First-principles data

r²SCAN+rVV10//rev-vdW-DF2 predicts that the reaction MoOCl4* → MoOCl3* + Cl* on Mo(110) precovered with 5.3 NH per nm² (1.12 nm² cell) (remark: the same calculation in rev-vdW-DF2 missed its lab check on clean surfaces' barriers; the layer rearranges into a higher form than its reference, and a lower one may exist; no saddle, as the path falls straight to the products; the top lies below the separated reactants or products) has an apparent barrier along the proposed path, referenced to the gas-phase reactant of -6.39 eV.
HSE06 + Boltzmann transport with a constant mean free path predicts that B2 Co2 Y1 (I4/mmm, no. 139) (crystal structure from r2SCAN) (remark: the same calculation in r2SCAN missed its lab check) has an ordinary R_H at 295 K (H ∥ a, low-field limit, negative if electron-like) of 1.76 ×10⁻¹⁰ m³/C, a normal Hall coefficient at 295 K in a weak magnetic field parallel to c (negative for n-type conduction) of 2.11 ×10⁻¹⁰ m³/C and an orientationally averaged weak-field ordinary Hall coefficient at 295 K of 1.88 ×10⁻¹⁰ m³/C.
HSE06-D3(BJ)//r²SCAN+rVV10 predicts that the reaction O-H* + Mo(NtBu)2(NMe2)2 → O-Mo(NtBu)2(NMe2)* + HNMe2 (Mo(NtBu)2(NMe2)2 = bis(tert-butylimido)bis(dimethylamido)molybdenum) at a full inhibitor layer of bis(dimethylamino)dimethylsilane (bound by SiMe2(NMe2)2 + H* → SiC4H12N* + C2H7N; 2.1 per nm²), less one molecule per cell, on amorphous SiO2 with 4.1 OH per nm² (1.45 nm² cell) (remark: not checked against measurements; one patch of a glass that a learned potential made; the reference layer relaxed to a lower form; the slab has a lower form) has an adsorbed-product state energy with respect to the isolated reactants of -1.30 eV and a reaction energy to the fully separated products, referenced to the separated reactants of -0.91 eV.
rev-vdW-DF2 predicts that an ordered monolayer of the carboxylic acid C13H26O2 (R-COOH → RCOO* + H*, R = dodecyl, H* on a surface anion) on bare monoclinic HfO2(001) (remark: this kind of calculation missed its lab check; at one density or more, includes a rearrangement of the surface) has a most favorable packing density by energy per molecule (2.53 or 3.79) of 2.53 molecules/nm².
r²SCAN with half a core hole predicts that an O atom (neighbours Ga at 1.88 Å (which has 4 O), In at 2.13 Å (5 O), In at 2.20 Å (5 O), In at 2.59 Å (4 O); 2.74 Å from the defect) at an O vacancy (charge 0; the missing O was bonded to 2 In and 1 Zn; nearest metals In at 2.0 Å, Zn at 2.1 Å, In at 2.6 Å, In at 2.7 Å and Ga at 3.4 Å) in amorphous phase of In-Ga-Zn-O with 3:1:1 cation stoichiometry (1 eV smearing, energy calibration from the experimental ZnO peak position) (remark: not checked against measurements; a learned potential made the glass; it may ionize in a larger cell) has a peak absorption cross section at the oxygen K edge (1st peak out of 3) of 1.18 Mb, an O K-edge XAS peak cross-section (peak 2 of 3) of 0.92 Mb and an O K-edge XANES peak cross-section (peak 3 of 3) of 0.39 Mb.
rev-vdW-DF2 on r²SCAN+rVV10 geometries predicts that one S atom on free-standing graphene with a six-atom hole (one ring) whose 6 rim atoms are replaced by O (remark: barely checked against measurements) has an E_b (most stable site, vs. free atom, positive when bound) of 1.96 eV.
r²SCAN+rVV10 gives a single Cs adatom on free-standing monolayer h-BN containing a B monovacancy with its 3 edge atoms substituted by O (where the adatom comes to rest) (remark: this method missed its lab check) an out-of-plane distance from the centre plane of the sheet of 2.84 Å.
LC-ωPBE-D3(BJ)/SMD//B3LYP-D4 with no outer waters predicts that the aqueous conversion of [SrCl(OH)(H2O)5] (distorted pentagonal bipyramidal, singlet) to [SrCl(OH)(H2O)3] (trigonal bipyramidal, singlet) (water gained or lost referenced to the liquid) (remark: not checked against measurements) has a standard Gibbs free energy change at 25 °C of 13.3 kJ/mol.